With r²SCAN, we obtain for tetragonal HgRb2O2 in No. 139 a mercury electric field gradient (Vzz) of -80.7 ×10²¹ V/m² and a Hg-site field-gradient asymmetry parameter of 0.00. Calculations on CuAuAl2Se4 in I-42m with r²SCAN yield a gold electric field gradient (Vzz) of -5.51 ×10²¹ V/m² and an Au-site field-gradient asymmetry parameter of 0.00. With r²SCAN, we obtain for monoclinic Au2Cs5 in No. 15 a gold electric field gradient (Vzz) of 1.71 ×10²¹ V/m², an Au-site field-gradient asymmetry parameter of 0.80, a magnitude of the Au quadrupole coupling constant of 22.6 MHz and a position of the highest-frequency peak in the gold NQR spectrum of 12.4 MHz. With r²SCAN, we obtain for orthorhombic PtRh5Mn6 in No. 65 a platinum electric field gradient (Vzz) of -2.80 ×10²¹ V/m² and a Pt-site field-gradient asymmetry parameter of 0.36. With r²SCAN, we obtain for tetragonal AuRh2Ba5 in No. 140 a gold electric field gradient (Vzz) of -15.3 ×10²¹ V/m², an Au-site field-gradient asymmetry parameter of 0.00, a magnitude of the Au quadrupole coupling constant of 202 MHz and a position of the highest-frequency peak in the gold NQR spectrum of 101 MHz. Calculations on tetragonal Pt2Sc2Ca in No. 139 with r²SCAN yield a platinum electric field gradient (Vzz) of -27.4 ×10²¹ V/m² and a Pt-site field-gradient asymmetry parameter of 0.00. With r²SCAN, we obtain for orthorhombic ZnAu2MgSr2 in No. 72 a gold electric field gradient (Vzz) of 6.24 ×10²¹ V/m², an Au-site field-gradient asymmetry parameter of 0.34, a magnitude of the Au quadrupole coupling constant of 82.5 MHz and a position of the highest-frequency peak in the gold NQR spectrum of 42.1 MHz. Calculations on orthorhombic PtTm3 in No. 62 with r²SCAN yield a platinum electric field gradient (Vzz) of 27.5 ×10²¹ V/m² and a Pt-site field-gradient asymmetry parameter of 0.51. Calculations on rhombohedral Zn16PtSc2 in No. 160 with r²SCAN yield a platinum electric field gradient (Vzz) of -4.18 ×10²¹ V/m² and a Pt-site field-gradient asymmetry parameter of 0.00. With r²SCAN+rVV10, we obtain for monoclinic AuAgBaSiTe4 in No. 5 a gold electric field gradient (Vzz) of -33.2 ×10²¹ V/m², an Au-site field-gradient asymmetry parameter of 0.14, a magnitude of the Au quadrupole coupling constant of 439 MHz, a position of the highest-frequency peak in the gold NQR spectrum of 220 MHz and a Si-site field-gradient asymmetry parameter of 0.47. With r²SCAN, we obtain for monoclinic TaLaN3 in No. 12 a lanthanum electric field gradient (Vzz) of -8.79 ×10²¹ V/m², a La-site field-gradient asymmetry parameter of 0.84, a magnitude of the La quadrupole coupling constant of 43.8 MHz, a position of the highest-frequency peak in the lanthanum NQR spectrum of 8.68 MHz, a tantalum electric field gradient (Vzz) of 12.4 ×10²¹ V/m² and a Ta-site field-gradient asymmetry parameter of 0.28. With r²SCAN, we obtain for tetragonal IrMnSrAs2 in No. 119 an iridium electric field gradient (Vzz) of 8.87 ×10²¹ V/m², an Ir-site field-gradient asymmetry parameter of 0.01, a magnitude of the Ir quadrupole coupling constant of 175 MHz and a position of the highest-frequency peak in the iridium NQR spectrum of 87.5 MHz. With r²SCAN, we obtain for trigonal Os3Na5O12 in No. 157 an osmium electric field gradient (Vzz) of 21.5 ×10²¹ V/m², an Os-site field-gradient asymmetry parameter of 0.33, a magnitude of the Os quadrupole coupling constant of 447 MHz and a position of the highest-frequency peak in the osmium NQR spectrum of 228 MHz. With r²SCAN+rVV10, we obtain for Co2IrNb4Se12 in C2/m an iridium electric field gradient (Vzz) of 30.7 ×10²¹ V/m² and an Ir-site field-gradient asymmetry parameter of 0.53. With r²SCAN, we obtain for hexagonal Sn3Ir2Hf3 in No. 189 a hafnium electric field gradient (Vzz) of 26.1 ×10²¹ V/m², a Hf-site field-gradient asymmetry parameter of 0.20, a magnitude of the Hf quadrupole coupling constant of 2123 MHz, a position of the highest-frequency peak in the hafnium NQR spectrum of 453 MHz, an iridium electric field gradient (Vzz) of 12.3 ×10²¹ V/m² and an Ir-site field-gradient asymmetry parameter of 0.00. With r²SCAN, we obtain for orthorhombic IrRhNiV in No. 47 an iridium electric field gradient (Vzz) of 11.0 ×10²¹ V/m² and an Ir-site field-gradient asymmetry parameter of 0.48. Calculations on SrIrF5 in C2/c with r²SCAN yield an iridium electric field gradient (Vzz) of -24.5 ×10²¹ V/m² and an Ir-site field-gradient asymmetry parameter of 0.92. Calculations on AuZn3 in P63/mmc with r²SCAN yield a gold electric field gradient (Vzz) of -7.73 ×10²¹ V/m², an Au-site field-gradient asymmetry parameter of 0.00, a magnitude of the Au quadrupole coupling constant of 102 MHz and a position of the highest-frequency peak in the gold NQR spectrum of 51.1 MHz. With r²SCAN+U, we obtain for trigonal IrMnBaO6 in No. 149 an iridium electric field gradient (Vzz) of 9.71 ×10²¹ V/m², an Ir-site field-gradient asymmetry parameter of 0.00, a magnitude of the Ir quadrupole coupling constant of 192 MHz and a position of the highest-frequency peak in the iridium NQR spectrum of 95.8 MHz. Calculations on orthorhombic BiSnAu2 in No. 59 with r²SCAN+rVV10 yield a gold electric field gradient (Vzz) of -13.3 ×10²¹ V/m², an Au-site field-gradient asymmetry parameter of 0.19, a magnitude of the Au quadrupole coupling constant of 176 MHz and a position of the highest-frequency peak in the gold NQR spectrum of 88.4 MHz. With r²SCAN+rVV10, we obtain for orthorhombic ThAuCsSe3 in No. 63 a gold electric field gradient (Vzz) of -8.94 ×10²¹ V/m² and an Au-site field-gradient asymmetry parameter of 0.23. Calculations on triclinic ReHgTl2Cl8 in No. 2 with r²SCAN+rVV10 yield a mercury electric field gradient (Vzz) of -59.5 ×10²¹ V/m², a Hg-site field-gradient asymmetry parameter of 0.25, a magnitude of the Hg quadrupole coupling constant of 557 MHz and a position of the highest-frequency peak in the mercury NQR spectrum of 281 MHz. Calculations on BaAu2SbSe4 in I222 with r²SCAN+rVV10 yield a gold electric field gradient (Vzz) of -39.2 ×10²¹ V/m² and an Au-site field-gradient asymmetry parameter of 0.12. Calculations on tetragonal AuMgSc2 in No. 123 with r²SCAN yield a gold electric field gradient (Vzz) of -14.5 ×10²¹ V/m², an Au-site field-gradient asymmetry parameter of 0.00, a magnitude of the Au quadrupole coupling constant of 191 MHz and a position of the highest-frequency peak in the gold NQR spectrum of 95.6 MHz.